With transition-state theory on r2SCAN+rVV10, we obtain for the reaction [C2H3O2]* + Ru(tmm)(CO)3 → [C2H3O2]Ru(tmm)(CO)2* + CO (Ru(tmm)(CO)3 = tricarbonyl(trimethylenemethane)ruthenium) at a full inhibitor layer of acetic acid (bound by AcOH + OH* → C2H3O2* + H2O; 3.4 per nm²) on amorphous SiO2 surface bearing 4.1 OH groups per nm² (1.45 nm² surface unit cell, gas-phase pressure of 10 Pa) (remark: not checked against measurements; an unconfirmed saddle; one patch of a glass that a learned potential made; the slab has a lower form; with estimated vibrations) a log10 of the net rate per site in s⁻¹, ignoring competing reactions (150 °C) of -16.9, a log10 of the net rate per site in s⁻¹, ignoring competing reactions (250 °C) of -14.0 and a log10 of the net rate per site in s⁻¹, ignoring competing reactions (350 °C) of -12.0.